β-Si3N4(0001) with 6.0 OH and 6.0 NH per nm², reaction O-H* + Ru(EtCp)2 → O-Ru(EtCp)* + EtCpH (Ru(EtCp)2 = bis(ethylcyclopentadienyl)ruthenium) at a full inhibitor layer of bis(dimethylamino)dimethylsilane (bound by SiMe2(NMe2)2 + H* → SiC4H12N* + C2H7N; 2.0 per nm²), less one molecule per cell,, 1.50 nm² cell, gas at 10 Pa by transition-state theory on optB88-vdW//r²SCAN+rVV10 (remark: not checked against measurements; from a constrained structure, not a true saddle; the slab has a lower form; with estimated vibrations) -> Arrhenius activation energy of the reaction from the adsorbed state at 250 °C 1.30 eV, common logarithm of the forward reaction rate coefficient (per second, from the adsorbed state) at 250 °C 0.6, log10 γ (γ = reaction probability per collision) at 250 °C -12.6
amorphous HfO2 with 6.7 OH/nm², reaction O-H* + HfCl4 → O-HfCl3* + HCl at a full inhibitor layer of acetic acid (bound by AcOH + OH* → C2H3O2* + H2O; 6.7 per nm²), less one molecule per cell,, in-plane cell area 1.19 nm², pressure of the gas 10 Pa by transition-state theory on HSE06-D3(BJ)//r²SCAN+rVV10 (remark: not checked against measurements; from a constrained structure, not a true saddle; one patch of a glass that a learned potential made; with estimated vibrations) -> Arrhenius activation energy of the reaction from the adsorbed state at 250 °C 1.77 eV, common logarithm of the forward reaction rate coefficient (per second, from the adsorbed state) at 250 °C -3.9, log10 γ (γ = reaction probability per collision) at 250 °C -5.0
amorphous SiO2 with 4.1 Si-CH3 groups/nm², reaction C-H* + RuO4 → C-(RuO4·H)*, in-plane cell area 1.45 nm², pressure of the gas 10 Pa by transition-state theory on ωB97M-V//r²SCAN+rVV10 (remark: r2SCAN+rVV10 missed its lab check on sticking probabilities; a lower, reacted state exists; may include the release of crowding strain; one patch of a glass that a learned potential made; the slab may have a lower form) -> Arrhenius activation energy of the reaction from the adsorbed state at 250 °C 1.25 eV, common logarithm of the forward reaction rate coefficient (per second, from the adsorbed state) at 250 °C -0.5, decadic logarithm of the reverse reaction rate constant, k in s⁻¹, at 250 °C -15.9, log10(forward TOF / s⁻¹) at 250 °C, without the back reaction -7.3
amorphous Al2O3 with 7.2 OH/nm², reaction W(CO)6 → W(CO)5* + CO at a full inhibitor layer of (dimethylamino)trimethylsilane (bound by SiMe3(NMe2) + H* → SiC3H9* + C2H7N; 2.7 per nm²), less one molecule per cell,, in-plane cell area 1.11 nm², pressure of the gas 10 Pa by transition-state theory on optB88-vdW//r²SCAN+rVV10 (remark: not checked against measurements; one patch of a glass that a learned potential made; the slab has a lower form; with estimated vibrations) -> Arrhenius activation energy of the reaction from the adsorbed state at 250 °C 1.38 eV, common logarithm of the forward reaction rate coefficient (per second, from the adsorbed state) at 250 °C -2.1, decadic logarithm of the reverse reaction rate constant, k in s⁻¹, at 250 °C 2.5, decadic logarithm of the rate constant for release of the gaseous product from the surface in s⁻¹ at 250 °C 12.3, log10 γ (γ = reaction probability per collision) at 250 °C -11.5
bare Ru(0001) slab, reaction thiophene → C4H4S* (with its ring open), in-plane cell area 1.01 nm², pressure of the gas 10 Pa by transition-state theory on rev-vdW-DF2//r²SCAN+rVV10 (remark: this method missed its lab check on sticking probabilities) -> Arrhenius activation energy of the reaction from the adsorbed state at 250 °C 0.18 eV, common logarithm of the forward reaction rate coefficient (per second, from the adsorbed state) at 250 °C 11.8, decadic logarithm of the reverse reaction rate constant, k in s⁻¹, at 250 °C 1.9, log10 γ (γ = reaction probability per collision) at 250 °C 0.0
bare W(110) slab, reaction APTES → C9H22NO3Si* + H* (by C-H scission; APTES = (3-aminopropyl)triethoxysilane), in-plane cell area 1.13 nm², pressure of the gas 10 Pa by transition-state theory on r²SCAN+rVV10 (remark: this method missed its lab check on sticking probabilities; with estimated vibrations) -> Arrhenius activation energy of the reaction from the adsorbed state at 250 °C 0.25 eV, log10(ν / s⁻¹) of the reaction out of the adsorbed state at 250 °C 12.8, common logarithm of the forward reaction rate coefficient (per second, from the adsorbed state) at 250 °C 10.4, decadic logarithm of the reverse reaction rate constant, k in s⁻¹, at 250 °C 3.2, log10 γ (γ = reaction probability per collision) at 250 °C 0.0
bare Cu(111) slab, reaction PhPO3H2 → C6H6O3P* + H* (by O-H scission; PhPO3H2 = phenylphosphonic acid), in-plane cell area 0.88 nm², pressure of the gas 10 Pa by transition-state theory on optB88-vdW//r²SCAN+rVV10 (remark: r2SCAN+rVV10 missed its lab check on sticking probabilities) -> Arrhenius activation energy of the reaction from the adsorbed state at 250 °C 0.44 eV, common logarithm of the forward reaction rate coefficient (per second, from the adsorbed state) at 250 °C 8.8, decadic logarithm of the reverse reaction rate constant, k in s⁻¹, at 250 °C 5.6, log10 γ (γ = reaction probability per collision) at 250 °C 0.0